{"compound": "In2V4CN", "space_group": "P-3m1", "system": "(10-10) slab, d_slab = 7.8 Å", "method": "MACE-MPA-0 (machine-learned potential)", "surface energy [J/m²]": 1.9}
{"compound": "MgHf2Ir3", "space_group": "P4/mmm", "system": "(101) surface, 9.0 Å film", "method": "WC", "remark": "doubtful: it includes the strain energy of another functional's geometry", "surface energy [J/m²]": 2.5}
{"compound": "InPd2Ti", "space_group": "P63/mmc", "system": "(10-10) slab, d_slab = 11.4 Å", "method": "PET-OMat-S (machine-learned potential)", "surface energy [J/m²]": 1.4}
{"compound": "LaAsS", "space_group": "Pnma", "system": "As_S^0 center, 48-atom supercell", "method": "GGA-PBEsol", "net spin moment of the cell [μB]": 1, "largest spin moment on one atom [μB]": 0.338}
{"compound": "wolframite-type magnesium molybdate", "space_group": "P2/c", "system": "Zn_Mo center, 1-in-4 replacement", "method": "r²SCAN", "net spin moment of the cell [μB]": 4, "largest spin moment on one atom [μB]": 0.892}
{"compound": "WC-type zirconium monotelluride", "system": "Ta_Zr center, 1-in-18 replacement", "method": "GGA-PBEsol", "density of states within about 0.4 eV of the Fermi level [states/eV per atom]": 0.343}
{"compound": "ScSeS", "space_group": "P-1", "method": "r²SCAN", "formation energy [eV per atom]": -1.7}
{"compound": "Cu8P", "space_group": "I4/mmm", "method": "r²SCAN", "formation energy [eV per atom]": 0.0}
{"compound": "cristobalite-type germanium oxide", "space_group": "P41212", "system": "W_Ge center, 1-in-8 replacement", "method": "r²SCAN", "net spin moment of the cell [μB]": 2, "largest spin moment on one atom [μB]": 1.422}
{"compound": "Nb3Mo", "space_group": "Fm-3m", "system": "neutral Mo vacancy, 32-atom cell", "method": "r²SCAN", "mean outward shift of the defect site's first shell of neighbours [Å]": -0.051, "largest shift of a host atom [Å]": 0.051}
{"compound": "MgHf2O5", "space_group": "Cmcm", "system": "(001) surface, 10.4 Å film", "method": "LAK", "calculated smallest direct gap [eV]": 4.154}
{"compound": "ZnW4Ta5", "space_group": "P4/mmm", "method": "GGA-PBEsol", "lowest optical phonon at the zone centre (negative if imaginary) [cm⁻¹]": 44.13}